MoPt₄ (I4/m), +1% isotropic strain within the (001) plane; hybrid DFT (HSE06); theoretical band gap: 0.0 eV
Cs₂AuBr (R3̄m); DFT (r2SCAN) (remark: doubtful); hole mass (harmonic mean over directions): 3.148 m_e
SnPt₂S₄Se₂ (P3m1), +3% strain along the [11̄00] axis, no transverse cell relaxation; rVV10; energy relative to the unstrained cell: 8.826 meV/atom; uniaxial stress, positive in tension: 4.282 GPa
Ga4BSb5 (Imm2); DFT (PBEsol); volume: 26 Å³/atom